Calculated properties

When monoclinic Rb2MgZn2Se4 (C2/m) is calculated with WC, the calculated lowest direct bandgap is 1.781 eV.
We ran optB86b-vdW on monoclinic Mg2Ir3Zn6 (100) (C2/m) (8.6 Å film) (remark: doubtful: it includes the strain energy of another functional's geometry) and found that its surface energy per unit area is 1.62 J m⁻².
We ran HSE06 on orthorhombic La3Al2Sn2 (100) (Immm) (11.0 Å film) and found that its calculated VBM–CBM gap is 0.00 eV.
We ran PBEsol on Gd substituting for Y (14-fold site) in Y6RuIn2 (P31m) (1 in 18) and found that its N(E) within ~0.4 eV of EF is 1.215 states/eV per atom, its near-EF spin polarization is 0.40 %, its total magnetic moment per cell is 7.829 Bohr magnetons and its largest single-site spin moment (m_max) is 7.070 Bohr magnetons.